Simulation summary

Ru (space group P6_3/mmc), B-H interstitial pair, supercell of 96 sites, d(B–H) = 5.15 Å, no host neighbors in common, CN(B–Ru) = 6, CN(H–Ru) = 6 | DFT-r2SCAN (remark: not checked against measurements) | binding energy Eb (positive values indicate an attractive interaction): -0.005 eV
Mo (space group Im-3m), N_i–S_Mo defect pair, supercell: 108 sites, separation: 2.84 Å, shared host neighbors: none, Mo neighbors of N: 5 | DFT-r2SCAN (remark: not checked against measurements; the interaction reaches far, so further shells and periodic images may matter) | binding energy Eb (positive values indicate an attractive interaction): 0.680 eV
one Si atom on free-standing monolayer h-BN with a six-atom hole (one ring) | r²SCAN+rVV10 (remark: barely checked against measurements) | atomic binding energy at the strongest binding site (free-atom reference, exothermic positive): 6.54 eV | energy relative to an adatom on the pristine sheet, at its deepest site: -5.80 eV
single Ga atom adsorbed on a free-standing 1H-MoS2 monolayer containing one substitutional Re at one Mo site | r²SCAN+rVV10 (remark: this method missed its lab check) | E_bind at the most favourable binding site, free-atom reference, positive when bound: 1.67 eV | relative energy of the permeation transition state (reference: isolated atom): 2.33 eV | energy relative to bulk Ga at its deepest site: 1.36 eV | ETS for penetration vs. bulk Ga: 5.36 eV | energy at the most stable site relative to an adatom on the pristine sheet: -0.25 eV | energy of the penetration transition state referenced to the adatom on the pristine sheet: 3.75 eV
Cu (space group Fm-3m), Ta-P pair (Ta on Cu's site and P on Cu's site), 108-site supercell, 3.59 Å apart, on lattice sites 3.57 Å apart, sharing 4 host neighbours | RPBE on rescaled r²SCAN geometries (remark: the same calculation in r2SCAN missed its lab check on indium's pairs in Cu and Ag) | binding energy Eb (positive values indicate an attractive interaction): -0.090 eV
Co (space group Fm-3m), Ru-O pair (Ru on Co's site and interstitial O), 108-site supercell, 3.07 Å apart, sharing 3 host neighbours, O beside 6 Co, parallel moments | RPBE on rescaled r²SCAN geometries (remark: not checked against measurements) | binding energy Eb (positive values indicate an attractive interaction): -0.046 eV
Rh (space group Fm-3m), interstitial N paired with Ti substituting for Rh, 108-site cell, d_pair = 3.38 Å, 3 host neighbors in common, CN(N–Rh) = 6 | PBEsol on rescaled r²SCAN geometries (remark: not checked against measurements; the interaction reaches far, so further shells and periodic images may matter) | binding energy Eb (positive values indicate an attractive interaction): 0.109 eV
one N atom on free-standing graphene with a V6 pore whose 6 edge carbons are each capped by one H | r²SCAN+rVV10 (remark: barely checked against measurements; a lower state that displaces an atom of the sheet isn't counted) | atomic binding energy at the strongest binding site (free-atom reference, exothermic positive): 1.37 eV | E(adsorbed) − E(sheet) − ½E(N2), deepest site: 3.40 eV | energy relative to an adatom on the pristine sheet, at its deepest site: -0.92 eV
one Sr atom on a free-standing trigonal-prismatic (1H) NbS2 monolayer missing one S atom from its upper face | rev-vdW-DF2 (remark: the same calculation in r2SCAN+rVV10 missed its lab check; a site away from the opening is lower) | E_bind at the most favourable binding site, free-atom reference, positive when bound: 4.45 eV | energy relative to bulk Sr at its deepest site: -2.86 eV | energy at the most stable site relative to an adatom on the pristine sheet: 0.66 eV
one O atom on free-standing graphene with a divacancy whose 4 rim atoms each carry one H | RPBE-D3(0) on r²SCAN+rVV10 geometries (remark: barely checked against measurements; a lower state that displaces an atom of the sheet isn't counted) | atomic binding energy at the strongest binding site (free-atom reference, exothermic positive): 2.47 eV | E(adsorbed) − E(sheet) − ½E(O2), deepest site: 0.41 eV | energy relative to an adatom on the pristine sheet, at its deepest site: -0.65 eV
Se (one atom) on suspended graphene containing a divacancy | RPBE-D3(0) on r²SCAN+rVV10 geometries (remark: barely checked against measurements) | atomic binding energy at the strongest binding site (free-atom reference, exothermic positive): 3.72 eV
NiAl (space group Pm-3m), H-O pair, with H interstitial and O substituting off-center for Ni,, CsCl structure type, 108 lattice sites, pair separation 4.10 Å, no common host nearest neighbours, H with 2 Ni nearest neighbours, O with 4 Al and 1 Ni | PBEsol on rescaled r²SCAN geometries (remark: not checked against measurements; the lone H has another site of nearly the same energy; may include binding to the vacancy beside O) | binding energy Eb (positive values indicate an attractive interaction): 0.021 eV
lone Cr adatom on a suspended 1H-MoS2 sheet, one layer thick, strained 4% in biaxial tension, with two nearest S vacancies on opposite surfaces | RPBE on r²SCAN+rVV10 geometries (remark: the same calculation in r2SCAN+rVV10 missed its lab check) | E_bind at the most favourable binding site, free-atom reference, positive when bound: 2.42 eV | relative energy of the permeation transition state (reference: isolated atom): -0.54 eV | energy at the most stable site relative to an adatom on the pristine sheet: -1.24 eV | energy of the penetration transition state referenced to the adatom on the pristine sheet: 0.65 eV
Zn/GaS monolayer with one upper-face S monovacancy (one Zn atom, no substrate) | RPBE on r²SCAN+rVV10 geometries (remark: the same calculation in r2SCAN+rVV10 missed its lab check; may not be converged; a lower state that displaces an atom of the sheet isn't counted) | E_bind at the most favourable binding site, free-atom reference, positive when bound: -0.90 eV | energy at the most stable site relative to an adatom on the pristine sheet: 0.81 eV
Al (space group Fm-3m), interstitial H paired with Ti substituting for Al, supercell size: 108 sites | RPBE on rescaled r²SCAN geometries (remark: not checked against measurements) | maximum binding energy among the configurations examined (attraction positive): 0.290 eV
one Zr atom on free-standing monolayer 1H-MoTe2 with two Te vacancies, one in each face and as close as they can be | RPBE on r²SCAN+rVV10 geometries (remark: the same calculation in r2SCAN+rVV10 missed its lab check; at its deepest site the atom has taken the place of one Mo, which it pushed off) | E_bind at the most favourable binding site, free-atom reference, positive when bound: 5.35 eV | energy at the most stable site relative to an adatom on the pristine sheet: -3.58 eV